First-principles data

strontium orthosilicate (space group Pna21, #33), temperature: 300; Boltzmann equation in PET-MAD, on a structure that the potential relaxed and DFT didn't; mean phonon thermal conductivity κph at 300 K from the Peierls-Boltzmann equation with a learned interatomic potential: 0.91 W/(m K); κL along the highest-κL direction (BTE, MLIP, 300 K): 1.04 W/(m K); phonon thermal conductivity κph in the direction where it is lowest, from the Boltzmann equation with an ML potential at 300 K: 0.77 W/(m K); max/min LTC anisotropy at 300 K (MLIP-BTE): 1.35; mean phonon thermal conductivity κph at 300 K for isotopically pure material (Boltzmann transport, machine-learned force field): 0.91 W/(m K); MLIP-BTE average phonon linewidth normalized by frequency at 300 K: 4.90 %
LiFeO2 (space group Pna21); a switching path (energies and Berry phases in r2SCAN+U); intrinsic coercive field: 24.0 MV/cm
NbRuSn (space group F-43m, #216); r²SCAN; formation energy: -0.19 eV atom⁻¹
Ca3Mg6Si3Sn2 (space group P63/m, #176); HSE; calculated smallest valence-to-conduction band separation at the same k-point: 0.47 eV
Mo2S6Ta (space group Cmcm, #63); isotropic Eliashberg theory in r2SCAN; isotropic Eliashberg Tc (r2SCAN): 0.9 K
thallium tetrafluoroborate (space group Pnma, #62); r2SCAN+rVV10; bulk modulus: 26 GPa; vs experimental value: bulk modulus = 16.8 GPa
CsInO2 (space group Pna21, #33); r2SCAN+rVV10; net spin moment: 0.00 μ_B/atom
AgCaLaSSe2(011) surface (space group Cmcm, #63); r²SCAN; ionization energy: 5.30 eV
Al3Ho (space group R-3m, #166); r²SCAN; ratio of the second-largest to the largest principal plasma energy: 0.93; planar-surface αs: 38 %; luminous transmittance in daylight (10 nm film): 15 %; quasi-static Q_LSPR (−ε1/ε2) at 532 nm: 0.12; power reflection coefficient at 532 nm: 60 %; reflectance difference between polarizations at 532 nm: 4 points
CdCs2Mo4O16Ti (space group P-1, #2); r²SCAN; volume: 19.5 Å³ per atom
CPaRu3(110) surface (space group Pm-3m, #221); r2SCAN+rVV10; work function φ: 3.93 eV
Cu7Ge2 (space group P-62m, #189); r²SCAN; mass density: 8.70 g/cm3; ΔE vs. competing phases: 87 meV per atom; cohesive energy: 3.80 eV atom⁻¹; density of states at the Fermi level: 0.25 per eV per atom
Be3O13Si3Zn4 (space group P-43n, #218), temperature: 300; r²SCAN; lattice contribution to the thermal conductivity at 300 K, maximized over direction (Boltzmann equation, r2SCAN functional): 18.71 W/(m K); isotope-pure κph at T = 300 K, averaged over directions (BTE, r2SCAN): 19.04 W/(m K); relative weight of four-phonon processes in the scattering of heat-conducting phonons at 300 K (r2SCAN Boltzmann transport): 5.1 %; Λ at κ_cum/κL = 0.5 (r2SCAN phonon BTE, 300 K): 206.3 nm; aa component of the lattice thermal conductivity tensor at 300 K (BTE with r2SCAN force constants): 18.71 W/(m K); κ_lat,b (300 K, BTE, r2SCAN): 18.71 W/(m K)
Dy2O4Sr (space group Pnma, #62); r²SCAN; formation energy: -3.65 eV atom⁻¹
Mg4O9W2 (space group C2/c, #15); r2SCAN+U; shear modulus of elasticity: 77 GPa; Young's modulus: 198 GPa
Al4C10Zr7 (space group P-3m1, #164); r²SCAN; bulk modulus: 211 GPa
DyZrNS2 (space group C2/m); HSE (remark: 4f levels left out); calculated smallest valence-to-conduction band separation at the same k-point: 2.37 eV
ScPt2In (space group Fm-3m); r²SCAN; mass density: 13.01 g/cm3; ΔE vs. competing phases: 12 meV per atom; cohesive energy: 5.46 eV atom⁻¹; density of states at the Fermi level: 0.43 per eV per atom
IrNbO6Rb (space group Cm, #8); HSE; calculated energy gap: 1.46 eV
CuOTl (space group P21/m, #11); perturbation theory (r2SCAN+U); ε∞ (AMSET input): 7.3
Cu2NiO4Zn (space group C2/m, #12); r2SCAN+U; volume: 9.8 Å³ per atom
MgCuGe (space group P4/nmm); r²SCAN; ρph(300 K) along the best-conducting direction (r2SCAN): 7.62 μΩ-cm; r2SCAN electrical resistivity anisotropy ratio (max/min): 1.79; phonon-limited resistivity at 77 K from the Ziman formula (r2SCAN): 1.35 μΩ-cm; r2SCAN phonon-limited TCR at 300 K: 0.364 % per K; Drude relaxation time at 300 K (r2SCAN): 15.2 fs; ħω_p (r²SCAN): 6.00 eV
B4NbSc (space group P6/mmm, #191), spin-orbit: if heavy; r²SCAN; 300 K resistivity of 8-nm-wide square nanowires from r2SCAN, corrected for spin-orbit interaction where applicable: 23.8 μΩ-cm
BaGa2S6Si (space group P1, #1); r2SCAN, of the electrons alone, at long wavelengths; Δn: 0.061; refractive index (RI): 2.254
Li2SrO (space group P4/nmm), (110) surface; r²SCAN; work function φ: 2.35 eV
InMoSe2 (space group P63/mmc), spin-orbit: if heavy; r²SCAN; logarithmic moment ω_log of the Eliashberg spectral function at the r2SCAN level, after any spin-orbit correction: 7.3 meV; r2SCAN London penetration depth λL in the clean limit, including any SOC correction: 58 nm; clean-limit coherence length (r2SCAN, with any SOC correction): 56 nm; relative spread of the superconducting gap over the Fermi surface (r2SCAN, with any SOC correction): 47 %; r2SCAN λ⟨ω²⟩ with spin-orbit correction where applied: 141 meV²; thermodynamic critical field Hc at 0 K: 75 mT
AgO7Si2Ta(100) surface (space group P4bm, #100); r²SCAN; surface energy γ: 1.09 J/m²
In2Se5Ti (space group C2/m, #12); r²SCAN; volume: 26.1 Å³ per atom
Ge2SbScTe6 (space group R3, #146), temperature: 300; Boltzmann equation in r2SCAN+rVV10; average κL at 300 K (BTE, r2SCAN): 3.07 W/(m K); lattice thermal conductivity along the least conductive direction at 300 K (BTE, r2SCAN): 1.02 W/(m K); lattice thermal conductivity anisotropy ratio κ_max/κ_min at 300 K (BTE, r2SCAN): 4.00; mean fractional phonon linewidth at T = 300 K from r²SCAN Boltzmann transport calculations: 1.20 %; relative coherence contribution to the lattice thermal conductivity at 300 K (BTE, r2SCAN): 2.00 %
AuO2Sc (space group R-3m, #166); r²SCAN; net spin moment: 0.00 μ_B/atom
HgIn4P4S (space group R3m, #160); r2SCAN+rVV10; volume: 25.5 Å³ per atom
O21Pb7Sn3Ti4 (space group R3, #146); Meep, on r2SCAN with the gap of HSE06; flat-lens zone efficiency at λ = 633 nm: 56 %